Calculated properties

| Crystal | Space group | Theory | Mean imaginary dielectric constant ε₂ due to interband transitions at wavelengths of 800 to 2500 nm |
|---|---|---|---|
| monoclinic RuSnSe | P2₁/c | r²SCAN | 21 |
| tetragonal SnRu₂Ca₂Si | P4mm | r²SCAN | 21 |
| orthorhombic IrNb | Pmma | r²SCAN | 52 |
| rhombohedral Mo₆ScS₈ | R-3 | r²SCAN | 6.0 |
| cubic Pb₃Eu | Pm-3m | r²SCAN | 84 |
| orthorhombic Pt₄LaSi | Cmcm | r²SCAN | 40 |
| tetragonal Ru₂CaSrSi₂ | P4mm | r²SCAN | 24 |
| Yb2Pd3Ga9 | C2/c | r²SCAN | 42 |
| YZrSb2 | R-3m | r2SCAN+rVV10 | 12 |
| orthorhombic Sc₂GeP | Cmcm | r²SCAN | 15 |
| monoclinic La₄CSe₂S | P2/m | r2SCAN+rVV10 | 11 |
| monoclinic Ir₂RhLa₄ | C2/m | r²SCAN | 22 |
| trigonal LaGeI | P-3m1 | r2SCAN+rVV10 | 14 |
| tetragonal Co₂ThSi₂ | I4/mmm | r²SCAN | 18 |
| tetragonal ZnYCa | I4mm | r²SCAN | 37 |
| tetragonal Ir₂RhV₃ | P4/mmm | r²SCAN | 30 |